1. SnAg5Pd6 [P2/m]: DFT (r2SCAN) partial DOS of Pd 4d states at E_F per eV and Pd atom 0.16, partial DOS of Ag 4d states at E_F per eV and Ag atom 0.047, partial DOS of Sn 5s states at E_F per eV and Sn atom 0.062, partial DOS of Sn 5p states at E_F per eV and Sn atom 0.35
2. Pd4HfSc5 [P4/mmm]: DFT (r2SCAN) partial DOS of Sc 3d states at E_F per eV and Sc atom 0.72, partial DOS of Hf 5d states at E_F per eV and Hf atom 1.10, partial DOS of Pd 4d states at E_F per eV and Pd atom 0.16
3. GaZn2RhSc4 [R-3m]: DFT (r2SCAN) partial DOS of Sc 3d states at E_F per eV and Sc atom 0.74, partial DOS of Rh 4d states at E_F per eV and Rh atom 0.24, partial DOS of Zn 3d states at E_F per eV and Zn atom 0.016, partial DOS of Ga 4s states at E_F per eV and Ga atom 0.010, partial DOS of Ga 4p states at E_F per eV and Ga atom 0.28
4. Am6VO12 [R-3]: DFT (r2SCAN) partial DOS of Am 6d states at E_F per eV and Am atom 0.041, partial DOS of Am 5f states at E_F per eV and Am atom 1.11, partial DOS of V 3d states at E_F per eV and V atom 0.73, partial DOS of O 2p states at E_F per eV and O atom 0.12
5. TaNb5Ru6 [Immm]: DFT (r2SCAN) partial DOS of Ta 5d states at E_F per eV and Ta atom 0.27, partial DOS of Nb 4d states at E_F per eV and Nb atom 0.63, partial DOS of Ru 4d states at E_F per eV and Ru atom 0.51
6. Cu5Pt4Ni4 [I4/m]: DFT (r2SCAN) partial DOS of Ni 3d states at E_F per eV and Ni atom 1.21, partial DOS of Pt 5d states at E_F per eV and Pt atom 0.58, partial DOS of Cu 3d states at E_F per eV and Cu atom 0.20
7. Al4NiZr [Cmcm]: DFT (r2SCAN) partial DOS of Zr 4d states at E_F per eV and Zr atom 0.79, partial DOS of Ni 3d states at E_F per eV and Ni atom 0.25, partial DOS of Al 3p states at E_F per eV and Al atom 0.13
8. Ga12FeTb4 [Im-3m]: DFT (r2SCAN) partial DOS of Tb 5d states at E_F per eV and Tb atom 0.24, partial DOS of Fe 3d states at E_F per eV and Fe atom 0.73, partial DOS of Ga 4s states at E_F per eV and Ga atom 0.051, partial DOS of Ga 4p states at E_F per eV and Ga atom 0.14
9. AuPd3Ca4 [P4/mmm]: DFT (r2SCAN) partial DOS of Ca 3d states at E_F per eV and Ca atom 0.24, partial DOS of Pd 4d states at E_F per eV and Pd atom 0.090, partial DOS of Au 5d states at E_F per eV and Au atom 0.032
10. TiLaP2 [R-3m]: DFT (r2SCAN) partial DOS of La 5d states at E_F per eV and La atom 0.39, partial DOS of La 4f states at E_F per eV and La atom 0.12, partial DOS of Ti 3d states at E_F per eV and Ti atom 1.37, partial DOS of P 3p states at E_F per eV and P atom 0.11
11. Nb5Sb [Cmmm]: DFT (r2SCAN) partial DOS of Nb 4d states at E_F per eV and Nb atom 0.82, partial DOS of Sb 5s states at E_F per eV and Sb atom 0.023, partial DOS of Sb 5p states at E_F per eV and Sb atom 0.11
12. Bi5Au2Sr4 [P2/m]: r²SCAN+rVV10 partial DOS of Sr 4d states at E_F per eV and Sr atom 0.28, partial DOS of Au 5d states at E_F per eV and Au atom 0.049, partial DOS of Bi 6s states at E_F per eV and Bi atom 0.022, partial DOS of Bi 6p states at E_F per eV and Bi atom 0.49
13. CaIr5P2 [Immm]: DFT (r2SCAN) partial DOS of Ca 3d states at E_F per eV and Ca atom 0.14, partial DOS of Ir 5d states at E_F per eV and Ir atom 0.59, partial DOS of P 3p states at E_F per eV and P atom 0.16
14. Sc2TiAuN [P4/mmm]: DFT (r2SCAN) partial DOS of Sc 3d states at E_F per eV and Sc atom 0.54, partial DOS of Ti 3d states at E_F per eV and Ti atom 1.07, partial DOS of Au 5d states at E_F per eV and Au atom 0.10, partial DOS of N 2p states at E_F per eV and N atom 0.033
15. Au5AgMg6 [Cmmm]: DFT (r2SCAN) partial DOS of Ag 4d states at E_F per eV and Ag atom 0.026, partial DOS of Au 5d states at E_F per eV and Au atom 0.043
16. InAuNb4C2 [P-6m2]: DFT (r2SCAN) partial DOS of Nb 4d states at E_F per eV and Nb atom 0.62, partial DOS of Au 5d states at E_F per eV and Au atom 0.14, partial DOS of In 5s states at E_F per eV and In atom 0.004, partial DOS of In 5p states at E_F per eV and In atom 0.072, partial DOS of C 2p states at E_F per eV and C atom 0.043
17. Cu7Mg6 [R-3m]: DFT (r2SCAN) partial DOS of Cu 3d states at E_F per eV and Cu atom 0.086
18. IrFeCaSi2 [I-4m2]: DFT (r2SCAN) partial DOS of Ca 3d states at E_F per eV and Ca atom 0.21, partial DOS of Fe 3d states at E_F per eV and Fe atom 0.90, partial DOS of Ir 5d states at E_F per eV and Ir atom 0.29, partial DOS of Si 3p states at E_F per eV and Si atom 0.15
19. AuRb2I8 [C2/m]: r²SCAN+rVV10 partial DOS of Au 5d states at E_F per eV and Au atom 0.026, partial DOS of I 5p states at E_F per eV and I atom 0.19
20. Sc5Te6 [C2/m]: r²SCAN+rVV10 partial DOS of Sc 3d states at E_F per eV and Sc atom 1.11, partial DOS of Te 5s states at E_F per eV and Te atom 0.004, partial DOS of Te 5p states at E_F per eV and Te atom 0.074
21. Ni3AgO2F6 [P-3m1]: r²SCAN+U partial DOS of Ag 4d states at E_F per eV and Ag atom 1.03, partial DOS of Ni 3d states at E_F per eV and Ni atom 0.15, partial DOS of O 2p states at E_F per eV and O atom 0.22, partial DOS of F 2p states at E_F per eV and F atom 0.11
22. AuNi2FeN [P4/mmm]: DFT (r2SCAN) partial DOS of Fe 3d states at E_F per eV and Fe atom 0.76, partial DOS of Ni 3d states at E_F per eV and Ni atom 0.80, partial DOS of Au 5d states at E_F per eV and Au atom 0.15, partial DOS of N 2p states at E_F per eV and N atom 0.23
23. RhMoTa2 [P4/mmm]: DFT (r2SCAN) partial DOS of Ta 5d states at E_F per eV and Ta atom 0.63, partial DOS of Mo 4d states at E_F per eV and Mo atom 0.27, partial DOS of Rh 4d states at E_F per eV and Rh atom 0.64
24. ScZr3 [P63/mmc]: DFT (r2SCAN) partial DOS of Sc 3d states at E_F per eV and Sc atom 0.53, partial DOS of Zr 4d states at E_F per eV and Zr atom 0.65